Computed values

r2SCAN+D3(BJ) predicts that SiSSe (P21/c) ([001] axis strained uniaxially by +2%) (remark: doubtful: two programs disagree under rev-vdW-DF2) has a mean electron effective mass of 0.68 m_e.
TPSS gives HfPtS3Te (P3m1) ([0001] axis strained uniaxially by +3%) a mean electron effective mass of 0.63 m_e.
r2SCAN+D4+SOC gives C10H6Te2 (P-1) (-2.4% biaxial strain in the (001) plane) a mean electron effective mass of 1.71 m_e.
GGA-PBEsol predicts that Ga5As2P3 (I-4m2) has a mean electron effective mass of 0.08 m_e.
rSCAN predicts that SrSiO3 (Pm-3m) (-1.5% biaxial strain in the (001) plane) has a mean electron effective mass of 0.34 m_e.
DFT-LDA predicts that MgZn5S3Te3 (P3m1) ([11-20] axis strained uniaxially by +0.75%) has a mean electron effective mass of 0.11 m_e.
r²SCAN gives Ba2Bi2O5 (P21/c) (+1.5% uniaxial strain along [010], other dimensions held) a mean electron effective mass of 0.58 m_e.
GGA-PBEsol gives CaOF (C2/m) a mean electron effective mass of 1.29 m_e.
rVV10 gives C16H11ClO (P1) (-1% biaxial strain in the (001) plane) (remark: doubtful) a mean electron effective mass of 6.26 m_e.
r²SCAN predicts that Cs2SrSnGeTe4 (Cm) (in the unit cell of Cs2SrSnGeSe4) has a mean electron effective mass of 0.32 m_e.
r²SCAN predicts that Sr2TaNO3 (Immm) (4 GPa) (remark: doubtful) has a mean electron effective mass of 0.27 m_e.
MS1 gives Kr (Fm-3m) (2 GPa) a mean electron effective mass of 0.43 m_e. Experiment gives Kr (solid, Fm-3m) at ambient pressure an electron mass of 0.5 m_e (from Wannier series of methyl iodide impurity, impurity absorption spectra).
DFT-LDA gives InF3 (R-3c) a mean electron effective mass of 0.69 m_e.
GFN1-xTB (tight binding) predicts that SnSi5C6 (R3) has a mean electron effective mass of 0.62 m_e.
r²SCAN predicts that GaNbO4 (P1) (ordered, space group P1, 65% unlike pairs) (remark: doubtful) has a mean electron effective mass of 3.14 m_e.
r²SCAN predicts that SrPbW2O8 (I-4) (remark: doubtful: two programs disagree under PBEsol) has a mean electron effective mass of 1.46 m_e.
r²SCAN predicts that Ga4Al3As7 (R3) has a mean electron effective mass of 0.09 m_e.
r2SCAN+rVV10 predicts that PbSnS2 (Amm2) ((001) in-plane biaxial strain of +1%, no out-of-plane cell relaxation) has a mean electron effective mass of 0.22 m_e.
mBJ predicts that Mg2SnSi2O8 (C2/m) has a mean electron effective mass of 0.51 m_e.
r2SCAN+D4 predicts that BiAsSe3 (R3m) has a mean electron effective mass of 0.21 m_e.
r²SCAN predicts that Pb2CdS3 (Immm) (remark: doubtful) has a mean electron effective mass of 0.21 m_e.
HSE06+D3(BJ) predicts that C2HCl5 (Pnma) has a mean electron effective mass of 1.87 m_e.
HSE predicts that Zr4Pt4SnGeSi2 (Pm) (remark: doubtful) has a mean electron effective mass of 0.90 m_e.
r²SCAN predicts that LaMoN3 (P21/m) (-1% (001) biaxial strain) has a mean electron effective mass of 0.91 m_e.
mBEEF predicts that Cd3Pb2Se5 (Imm2) has a mean electron effective mass of 0.64 m_e.
GGA-PBEsol predicts that Al2Se3 (Pna21) ([100] axis strained uniaxially by -0.8%) (remark: doubtful) has a mean electron effective mass of 0.14 m_e.
HLE17 gives KAlSe2 (I4/mcm) a mean electron effective mass of 0.30 m_e.
r2SCAN+D3(BJ) predicts that dimorphite (As4S3) (Pnma) (+1% (001) biaxial strain) has a mean electron effective mass of 1.00 m_e.
HSE predicts that MgGa2O4 (Cmce) has a mean electron effective mass of 0.32 m_e.
GGA-PBEsol gives BeHgGeSe4 (I-4) a mean electron effective mass of 0.11 m_e.
GGA-PBEsol gives SrPb5Te6 (C2/m) (-1.5% (001) biaxial strain) a mean electron effective mass of 0.14 m_e.
GGA-PBEsol predicts that Ag2C2N2SeS (Pm) has a mean electron effective mass of 0.50 m_e.